Computed values

Formula  System  Method  Remark  ΔE_seg(Ge) relative to the middle of the film, < 0 if favorable [eV per Ge]
unsupported 6-cation-layer Hf₀.₅Zr₀.₅O₂ (001) slab cleaved from the antipolar Pbca phase  indexed on a 10.0 × 5.2 × 5.1 Å cell, Hf and Zr in alternate planes, bare, doped with 1 Ge for Hf per 53 Å² cell, dopants in the second cation layer  PBEsol on r2SCAN+rVV10 geometries  the same calculation in r2SCAN+rVV10 missed its lab check  -0.637